HSEsol predicts that SnSiO$_4$ in P2$_1$ has a calculated band gap E$_g$ of 4.21 eV.
WC predicts that KFe2Sb2 in I4/mmm has a spin polarisation near the Fermi level of 12.40 % and a highest spin moment of any atom of 2.102 μB.
DFT-r2SCAN gives Tl in P6$_3$/mmc (-0.5% biaxial strain in the (0001) plane) a density of states within about 0.2 eV of the Fermi energy of 0.411 states/eV per atom, an average v$_F$ of 11.45 10⁵ m/s, an E$_{strained}$ − E$_{unstrained}$ of 0.316 meV per atom and an average in-plane normal stress (+ tensile, − compressive) of -0.257 GPa.
DFT (LDA) predicts that Lu$_2$GaYO$_6$ in P$\bar{6}$m2 has a V/N of 13.0 Å³ per atom.
DFT-PBEsol gives FePb$_2$TaO$_6$ in Fm$\bar{3}$m (+2% biaxial strain in the (111) plane, other dimensions held) (remark: doubtful) a net spin moment of 0.50 μ_B/atom.
PET-OMat-S (machine-learned potential) gives Pb$_3$Si$_5$C$_4$Ge$_4$ in Pm a ΔE$_f$ of 0.47 eV atom⁻¹.
revPBE gives a two-dimensional crystal of LiO$_4$Br a calculated band gap E$_g$ of 3.58 eV.
DFT-PBEsol gives Si$_2$N$_2$O in Cmc2$_1$ (+1% biaxial strain in the (100) plane) (remark: without LO-TO splitting) a highest-frequency Γ mode without LO–TO splitting of 1063 cm^-1.
PBE+D3(BJ) gives AlB3N4 in Imm2 (at 2 GPa) a longest B–neighbour distance in the first coordination sphere of 1.568 angstrom and a volume change of -5.220 %.
PET-OMat-S (machine-learned potential) gives AlB2-type HfB$_2$ (+3% uniaxial strain along [0001]) a lowest q = 0 optical phonon frequency ν$_{opt}$ (minus sign if imaginary) of 416.4 cm^-1.
DFT-PBEsol gives ReRu3 in P63/mmc (+2.25% biaxial strain in the (10-10) plane, other dimensions held) a ⟨d$_{NN}$⟩ of 2.694 angstrom, a shortest Ru–neighbor distance in the first coordination shell of 2.691 angstrom and a longest Ru–neighbour distance in the first coordination sphere of 2.785 angstrom.
DFT-r2SCAN predicts that Sn$_3$SiO$_8$ in R$\bar{3}$ (+3% uniaxial strain along [11-20], other dimensions held) has a ⟨d$_{NN}$⟩ of 1.921 angstrom, a shortest Sn–neighbor distance in the first coordination shell of 2.015 angstrom and a longest Sn–neighbour distance in the first coordination sphere of 2.206 angstrom.
DFT-PBEsol gives Te2MoO9 in Cmmm a density ρ of 4.650 g/cm3, a ⟨d$_{NN}$⟩ of 1.904 angstrom and a unit-cell parameter c of 3.808 angstrom.
HSE06@PBE gives Ge$_2$Ga$_2$O$_5$ in P$\bar{3}$m1 a calculated band gap E$_g$ of 1.52 eV.
PET-MAD-S 1.6 (machine-learned potential) predicts that ZrPd$_4$AuZn$_2$ in R$\bar{3}$m has a lowest q = 0 optical phonon frequency ν$_{opt}$ (minus sign if imaginary) of 40.87 cm^-1.
DFT-PBEsol predicts that a two-dimensional crystal of Sn$_2$SSe has an IP of 4.34 eV.
DFT-r2SCAN gives NaLiTa$_2$O$_6$ in R32 (remark: doubtful) an electron effective mass of 0.61 m0.
DFT-PBEsol gives Mo$_3$WO$_8$ in P2/m a density ρ of 7.631 g/cm3, a ⟨d$_{NN}$⟩ of 1.955 angstrom, an a-axis length of 4.920 angstrom, a length of lattice vector b of 2.697 angstrom, a unit-cell parameter c of 9.836 angstrom and an angle β between the conventional lattice vectors a and c of 90.10 degrees.
PBE+D3(BJ) predicts that Ag$_4$ClI$_3$ in P3m1 (+2% uniaxial strain along [11-20]) has an average strain perpendicular to the loading direction of -0.827 %.
DFT-HSE06 gives Ca$_2$ScNbO$_6$ in P4/mmm (on the lattice of Sr2ScNbO6) a calculated band gap E$_g$ of 2.61 eV.
DFT-PBEsol gives Co$_2$PtCu$_4$ in R3m (-3.6% biaxial strain in the (0001) plane) an a-axis length of 2.485 angstrom, a unit-cell parameter c of 44.47 angstrom, a density ρ of 11.88 g/cm3, a ⟨d$_{NN}$⟩ of 2.485 angstrom, a shortest Co–neighbor distance in the first coordination shell of 2.485 angstrom and a longest Co–neighbour distance in the first coordination sphere of 2.635 angstrom.
SevenNet-0 (machine-learned potential) predicts that CoNiGeSi in Pmn2$_1$ (+2.4% uniaxial strain along [010], other dimensions held) has an E$_{strained}$ − E$_{unstrained}$ of 5.130 meV per atom and a uniaxial stress (tension positive) of 5.257 GPa.
DFT (LDA) predicts that MnNiCl$_2$I$_2$ in Cm (+1.6% uniaxial strain along [001]) has a net spin moment of 1.13 μ_B/atom.
DFT (LDA) gives B2 RbF a calculated band gap E$_g$ of 6.82 eV. When RbF (phase not stated) is measured, the band gap is 10.3 eV (single crystal, direct).